DFT results

CsK2TlCl4 (P2/m), ε_biax = +2.4% in the (001) plane; DFT (r2SCAN); energy difference ΔE with respect to the unstrained lattice: 2.396 meV atom⁻¹; mean in-plane normal stress in the tension-positive convention: 0.455 GPa
ordered Hg0.2Zn0.8S (I-4), ε_biax = -0.8% in the (001) plane; r²SCAN+SOC; energy difference ΔE with respect to the unstrained lattice: 0.698 meV atom⁻¹; mean in-plane normal stress in the tension-positive convention: -0.682 GPa
ordered Sn0.5Ge0.5Se0.5Te0.5 (P21/m), ε = +2% along [010], all other strain components zero; optB88-vdW; energy difference ΔE with respect to the unstrained lattice: 2.138 meV atom⁻¹; uniaxial normal stress (compression negative): 1.185 GPa
CuAu-ordered Ga0.5Al0.5N, shear strain of +2.25% between the [100] and [001] directions; MACE-MPA-0 (machine-learned potential); energy difference ΔE with respect to the unstrained lattice: 2.766 meV atom⁻¹; shear stress σ_s: 3.547 GPa
Rb2BiSbO4 (C2), ε = +3% along [100], all other strain components zero; vdW-DF-cx (remark: doubtful: it relaxed to a cell whose proportions differ from the given one's by over 8%); energy difference ΔE with respect to the unstrained lattice: 3.265 meV atom⁻¹; uniaxial normal stress (compression negative): 1.629 GPa
ordered Sc0.5Ga0.25Al0.25N (P4/mmm), ε_biax = -1.2% in the (001) plane; DFT (PBEsol); energy difference ΔE with respect to the unstrained lattice: 4.417 meV atom⁻¹; mean in-plane normal stress in the tension-positive convention: -5.676 GPa
SnGeSi4 (I-4m2), ε_biax = -1.5% in the (001) plane; DFT (PBEsol); energy difference ΔE with respect to the unstrained lattice: 4.613 meV atom⁻¹; mean in-plane normal stress in the tension-positive convention: -2.178 GPa
2H-tungsten diselenide, biaxially strained by +2.25% in the (0001) plane, cell otherwise fixed; r²SCAN+D3(BJ); energy difference ΔE with respect to the unstrained lattice: 14.97 meV atom⁻¹; mean in-plane normal stress in the tension-positive convention: 5.057 GPa
rock-salt InN (Fm-3m), +2.25% shear strain between [110] and [001]; r²SCAN+D3(BJ); energy difference ΔE with respect to the unstrained lattice: 2.703 meV atom⁻¹; shear stress σ_s: 3.069 GPa
YScInN3 (P3m1), ε_biax = -1% in the (0001) plane; PET-OMAD-S (machine-learned potential); energy difference ΔE with respect to the unstrained lattice: 3.125 meV atom⁻¹; mean in-plane normal stress in the tension-positive convention: -4.030 GPa
AtCl3 (Cmc21), shear strain of +5.4% between the [100] and [001] directions; r²SCAN+rVV10; energy difference ΔE with respect to the unstrained lattice: 1.367 meV atom⁻¹; shear stress σ_s: 0.263 GPa
Al3B2P3As2 (R3m), ε_biax = +1.5% in the (0001) plane; DFT (r2SCAN); energy difference ΔE with respect to the unstrained lattice: 5.044 meV atom⁻¹; mean in-plane normal stress in the tension-positive convention: 2.949 GPa
AcRhH6 (R-3m), ε_biax = -2% in the (0001) plane; PBEsol+SOC; energy difference ΔE with respect to the unstrained lattice: 3.861 meV atom⁻¹; mean in-plane normal stress in the tension-positive convention: -3.078 GPa
SrZnCdF6 (P312), ε_biax = -1% in the (0001) plane; DFT (r2SCAN); energy difference ΔE with respect to the unstrained lattice: 0.778 meV atom⁻¹; mean in-plane normal stress in the tension-positive convention: -0.809 GPa
ceria (CeO2) (Fm-3m), +0.75% uniaxial strain along [001]; PET-OMat-S+D3(BJ) (machine-learned potential); energy difference ΔE with respect to the unstrained lattice: 0.695 meV atom⁻¹; uniaxial normal stress (compression negative): 2.228 GPa
orthorhombic CsPbBr3 (Pnma), +0.8% uniaxial strain along [001]; DFT (r2SCAN); energy difference ΔE with respect to the unstrained lattice: 0.138 meV atom⁻¹; uniaxial normal stress (compression negative): 0.142 GPa
In4BAs2PSb2 (Cm), -0.8% biaxial strain in the (001) plane; MACE-MPA-0 (machine-learned potential); energy difference ΔE with respect to the unstrained lattice: 0.785 meV atom⁻¹; mean in-plane normal stress in the tension-positive convention: -0.567 GPa
hexagonal-diamond germanium (P63/mmc), biaxially strained by +2.4% in the (11-20) plane, cell otherwise fixed; AM05; energy difference ΔE with respect to the unstrained lattice: 13.22 meV atom⁻¹; mean in-plane normal stress in the tension-positive convention: 3.603 GPa
ScAl2CNO (R-3m), [11-20] axis strained uniaxially by -1.5%; DFT (PBEsol); energy difference ΔE with respect to the unstrained lattice: 2.586 meV atom⁻¹; uniaxial normal stress (compression negative): -4.992 GPa
tetradymite Bi2Te2S, shear strain of +1.2% between the [11-20] and [0001] directions; DFT (LDA); energy difference ΔE with respect to the unstrained lattice: 0.395 meV atom⁻¹; shear stress σ_s: 0.352 GPa
ordered Ga0.2Al0.8P0.4As0.6 (I-4m2), ε = +1.5% along [110], all other strain components zero; DFT (PBEsol); energy difference ΔE with respect to the unstrained lattice: 1.763 meV atom⁻¹; uniaxial normal stress (compression negative): 1.721 GPa
hexagonal gallium(II) telluride (P63/mmc), [1-100] axis strained uniaxially by -2.4%; r²SCAN+D3(BJ); energy difference ΔE with respect to the unstrained lattice: 4.204 meV atom⁻¹; uniaxial normal stress (compression negative): -1.853 GPa
L12 Pd3Sn (Pm-3m), +3% biaxial strain in the (110) plane, other dimensions held; DFT (r2SCAN); energy difference ΔE with respect to the unstrained lattice: 30.21 meV atom⁻¹; mean in-plane normal stress in the tension-positive convention: 9.216 GPa
Sc2FeRuIn2 (Amm2), +2.4% uniaxial strain along [100]; DFT (LDA); energy difference ΔE with respect to the unstrained lattice: 5.046 meV atom⁻¹; uniaxial normal stress (compression negative): 4.058 GPa
L21 NbFe2Al, ε_biax = -1% in the (110) plane; DFT (LDA); energy difference ΔE with respect to the unstrained lattice: 3.864 meV atom⁻¹; mean in-plane normal stress in the tension-positive convention: -4.978 GPa
CdBe4S2Se3 (Imm2), ε = +3% along [010], all other strain components zero; SCAN+rVV10; energy difference ΔE with respect to the unstrained lattice: 6.644 meV atom⁻¹; uniaxial normal stress (compression negative): 4.017 GPa
ordered In0.25Ga0.25Al0.5N (I-42m), ε_biax = +1.2% in the (001) plane; mBEEF; energy difference ΔE with respect to the unstrained lattice: 2.954 meV atom⁻¹; mean in-plane normal stress in the tension-positive convention: 3.606 GPa
ordered Ta5Mo0.5W0.5 (C2/m), ε_biax = -1.5% in the (001) plane; EAM (force field); energy difference ΔE with respect to the unstrained lattice: 8.162 meV atom⁻¹; mean in-plane normal stress in the tension-positive convention: -5.015 GPa
delafossite ScCuO2 (R-3m), ε_biax = +0.5% in the (11-20) plane; DFT (PBEsol); energy difference ΔE with respect to the unstrained lattice: 0.659 meV atom⁻¹; mean in-plane normal stress in the tension-positive convention: 1.679 GPa
Mg2Hg5S7 (R3m), +3% shear strain between [0001] and [1-100]; DFT (PBEsol); energy difference ΔE with respect to the unstrained lattice: 0.973 meV atom⁻¹; shear stress σ_s: 0.427 GPa
ZnAlPS (R3m), ε_biax = -1% in the (10-10) plane; DFT (PBEsol); energy difference ΔE with respect to the unstrained lattice: 2.173 meV atom⁻¹; mean in-plane normal stress in the tension-positive convention: -1.568 GPa
magnesium metagermanate ilmenite, ε = -3% along [0001], all other strain components zero; DFT (PBEsol); energy difference ΔE with respect to the unstrained lattice: 8.242 meV atom⁻¹; uniaxial normal stress (compression negative): -9.166 GPa